First-principles data

According to HSE03, NaSi3Ge3 (Cmc21) (remark: doubtful: the cell and its end members may not have kept one structure) has an energy of mixing from NaSi6 and NaGe6 in the Cmcm structure of 22.64 meV/atom.